Computed values

[HISS] interstitial O near the interface of amorphous HfO2 on amorphous Al2O3, 3.2 Å into the amorphous HfO2 from interface 2, bonded to 1 Al + 1 Hf + 1 O at charge +2, bonded to 1 Al + 2 Hf at charge -2, Fermi level at the VBM of amorphous HfO2, against O2 molecules (remark: one site in one model; includes a wider rearrangement of the stack; not converged with the cell's size; its depth differs with its charge; not checked against measurements): formation energy, charge state +2 = -2.00 eV
[HSE06//r²SCAN+rVV10] initially bare 4H-SiC(11-20), after adsorbing 7.5 F per nm², reaction 1/2 F2(g) → F(surface), 1.07 nm² cell (remark: r2SCAN+rVV10 missed its lab check on metals): cumulative average reaction energy up to this coverage, starting from zero = -4.50 eV, mean differential reaction energy over the coverage step from 3.7 per nm² to this coverage = -4.49 eV
[HSE06 ΔSCF on r²SCAN+rVV10 geometries] (110) surface of GaAs with one OH group bound to each outermost gallium atom and one hydrogen atom to each outermost arsenic atom, Zn atom (in C2H5Zn; bonded to C, and to 2 O of the surface) of the adsorbed product of the step O-H* + ZnEt2 → O-ZnEt* + C2H6, adsorption density 0.74 nm⁻² (remark: not checked against measurements; the surface is metastable, as it has a lower form; the product may have lower forms): core-level shift ΔEB of Zn 2p3/2 referenced to Zn bonded to 2 C in isolated DEZ molecules = -2.24 eV
[DFT-r2SCAN] Ta at the Σ5 (001) twist grain boundary in fcc Cu, substituting on the most compressed Cu site, one solute atom per 0.64 nm² (remark: this method missed its lab check): segregation energy relative to a substitutional site in bulk Cu (negative = favorable segregation) = -0.01 eV
[DFT-r2SCAN] CuAl2 (I4/mcm), C16 structure, in shear on (110) along [001], other stresses relaxed (remark: the structure may change to another form before the highest stress; past the first instability in r2SCAN): separation of the neighboring aluminum atoms pulled apart most when sheared to 25.4% strain = 3.139 Å, separation of the neighboring aluminum atoms pulled apart most when sheared to 26.2% strain = 3.165 Å, separation of the neighboring aluminum atoms pulled apart most when sheared to 28% strain = 3.213 Å, separation of the neighboring aluminum atoms pulled apart most when sheared to 31.5% strain = 3.330 Å, separation of the neighboring aluminum atoms pulled apart most when sheared to 35% strain = 3.489 Å, separation of the neighboring aluminum atoms pulled apart most when sheared to 36.8% strain = 3.581 Å
[rev-vdW-DF2] TiCl4 adsorbed on Al-terminated γ-TiAl(110) precovered with 19.0 Ti per nm², 1.37 nm² cell (remark: the surface itself rearranges; the layer rearranges into a lower form than its reference; an adsorbed state may be short-lived; it may split as it lands): nearest-neighbor distance from adsorbate Ti to surface Ti = 2.67 Å, d_min(Cl–Ti), adsorbate Cl to surface Ti = 2.44 Å, maximum Ti-Cl bond length within the adsorbate = 2.66 Å
[rev-vdW-DF2] CH3CHO* on Al-terminated NiAl(100): d_min(C–Al), adsorbate C to surface Al = 2.11 Å, d_min(O–Al), adsorbate O to surface Al = 1.88 Å, maximum C-H bond length within the adsorbate = 1.11 Å, intramolecular C–C bond length of the adsorbed species = 1.52 Å, adsorbate C–O bond length = 1.51 Å
[r²SCAN on PBEsol geometries] ScAl (Pm-3m), randomly placed Sc atoms on Al sites, 6.1 per 100 lattice sites, or 12% of the Al sites, begun with parallel moments (remark: this functional tends to overestimate metals' moments; relaxed without spin): g(EF), electronic density of states per atom at the Fermi level = 0.56 states/(eV atom)
[LDA on r²SCAN+rVV10 geometries] a shorted capacitor of wurtzite Al0.67Sc0.33N (0001) between Ru(0001) electrodes, 8 cation planes thick, ordered alloy with zigzag chains of the rarer cation, hcp Ru strained to fit the film, abrupt single-domain model, with 1/3 N removed for each outermost cation at its top interface, polarized away from the top interface (remark: not checked against measurements; includes any change in the interface's reconstruction): energy change from the stoichiometric interface (relative to N2 at 0 K, uncorrected) = 2.16 eV per N removed
[DFT-r2SCAN] Ga-Zn-O in the amorphous phase (Ga:Zn at. ratio 1:5), O atom (bonded to 1 Ga and 3 Zn; to 1 Ga and 2 Zn without the defect; 3.10 Å from the defect) at an O vacancy (charge 0; the missing O was bonded to 4 Zn; nearest metals Zn at 1.3 Å, Zn at 1.7 Å, Zn at 1.8 Å, Zn at 2.9 Å and Zn at 3.5 Å) (remark: not checked against measurements; a learned potential made the glass; with the core hole its sign may differ): initial-state contribution to the O 1s binding energy shift from the average over O atoms in the defect-free film = -0.16 eV, initial-state contribution to the O 1s binding energy shift, referenced to the same atom with no defect present = 0.22 eV
[r²SCAN+rVV10] initially bare hexagonal La2O3(0001), after adsorbing 1.7 HCl per nm², 1.20 nm² cell (remark: from a provisional projection): baseline mean ICOHP per surviving O–La back bond, prior to modification, surface O that goes on to bond 1 added H = -4.56 eV, ICOHP_avg,after of retained O–La back bonds for surface O coordinated by 1 added H = -2.59 eV
[r²SCAN+rVV10//rev-vdW-DF2] the reaction Ir(MeCp)(cod)* + O* → Ir(cod)* + cyclo[C(CH3)CH(O)CHCHCH]* on Ir(100), cod: 1,5-cyclooctadiene (remark: this method puts whole depositions too far uphill): ΔrE for separately adsorbed species = -3.63 eV